Nb₃TeCl₇, freestanding sheet
functional: DFT (PBEsol)
remark: doubtful
electron affinity: 4.7 eV

Ag₃Cu₂Pt (Cm)
functional: EAM (force field)
remark: doubtful: it relaxed to a cell whose proportions differ from the given one's by over 8%
transverse sound velocity v_t of the polycrystalline aggregate: 1.794 km/s
elastic Debye temperature θ_D: 244.8 K

HgMnO3 (R-3), neutral Mn-on-Hg antisite, 30-atom cell
functional: DFT (PBEsol)
net spin magnetization integrated over the cell: 5 Bohr magnetons
maximum spin magnetic moment on a single atom: 3.935 Bohr magnetons

SrBi2O6 (P-31m), neutral H interstitial, 27-atom cell, from the pure elements
functional: WC
remark: doubtful: it includes the strain energy of another functional's geometry
defect formation enthalpy ΔH_f: -1.3 eV

InNi₃Ag (C2/m)
functional: DFT (PBEsol)
average distance from Ag to its 15 nearest neighbors: 2.837 Å

ZnPd₄Sc₅ (P4/mmm), neutral vacancy on the Zn sublattice (V_Zn), 40-atom cell
functional: SOGGA
DOS near E_F (about ±0.4 eV): 0.770 states/eV per atom

AsO2 (Pnma), sheet, 2 layers
functional: HSEsol
IP: 9.9 eV

V₄SiSb₂ (I4/mcm), (101) slab, 4.2 Å film
functional: DFT (PBEsol)
surface energy per unit area: 1.7 J/m²